Calculated properties

CdCuSSe (space group Pmm2) by DFT-r2SCAN → density of states N(E) averaged over approximately E_F ± 0.2 eV 0.690 states/eV per atom, average band velocity magnitude at E_F 3.295 10⁵ m/s
SbAl3N2P2 (space group Pm), at 20 GPa by r2SCAN+rVV10 → density of states N(E) averaged over approximately E_F ± 0.2 eV 0.124 states/eV per atom
MoCoSi₄ (space group P4/mmm, no. 123) by DFT-PBE → density of states N(E) averaged over approximately E_F ± 0.2 eV 0.361 states/eV per atom
ordered Hf₀.₈Zr₀.₂C (space group R-3m, no. 166), -1% (0001) biaxial strain by DFT-PBE → density of states N(E) averaged over approximately E_F ± 0.2 eV 0.142 states/eV per atom, strain energy per atom 4.273 meV/atom, mean in-plane stress σ_∥ (positive = tensile) -5.396 GPa
L10 NiFe (space group P4/mmm, no. 123), under uniaxial strain of +0.75% in the [001] direction by DFT-PBEsol → density of states N(E) averaged over approximately E_F ± 0.2 eV 0.642 states/eV per atom, average band velocity magnitude at E_F 4.624 10⁵ m/s, degree of spin polarisation around E_F -42.84 %, maximum site-projected spin moment 2.678 μB; vs measured: unstrained Fe0.5Ni0.5 (alloy, Fm-3m): ordered moment 2.6 μB (for Fe, neutron diffraction and magnetometry)
LaNiAl (space group P-62m, no. 189) by DFT-PBEsol → density of states N(E) averaged over approximately E_F ± 0.2 eV 0.741 states/eV per atom
LiPdGa₂ (space group Fm-3m, no. 225) by DFT (LDA) → density of states N(E) averaged over approximately E_F ± 0.2 eV 0.215 states/eV per atom, average band velocity magnitude at E_F 10.89 10⁵ m/s
Pd₂InAs (space group Pmn2₁, no. 31) by DFT-PBE → density of states N(E) averaged over approximately E_F ± 0.2 eV 0.276 states/eV per atom
ordered W₀.₅Mo₀.₅N (space group Pmm2, no. 25), [010], [100] shear strain component = +2.25% by LAK → density of states N(E) averaged over approximately E_F ± 0.2 eV 0.504 states/eV per atom, average band velocity magnitude at E_F 5.710 10⁵ m/s
IrPtSi₂ (space group Pmn2₁, no. 31) by DFT-PBE → density of states N(E) averaged over approximately E_F ± 0.2 eV 0.135 states/eV per atom
AlBNAs (space group Pmm2, no. 25) by DFT (LDA) → density of states N(E) averaged over approximately E_F ± 0.2 eV 0.198 states/eV per atom, average band velocity magnitude at E_F 8.423 10⁵ m/s
ScIn2P2As (space group P-6m2), at 4.5 GPa by PBE+D3(BJ) → density of states N(E) averaged over approximately E_F ± 0.2 eV 0.222 states/eV per atom